When the neutral Si vacancy (V_Si) (next to 3 Si and 1 Sn) in ordered Si0.5Ge0.375Sn0.125 (#1) (32 atoms per supercell) is calculated with r2SCAN, the mean outward NN displacement Δr around the defect is -0.439 Å and the maximum host-atom displacement is 1.878 Å. We ran PBE on Cl on the Se site (Cl_Se) (6-fold site) in a sheet of bismuth selenide (with 4.76% chlorine and +1% equibiaxial strain in the sheet plane) and found that its electron work function is 4.36 eV.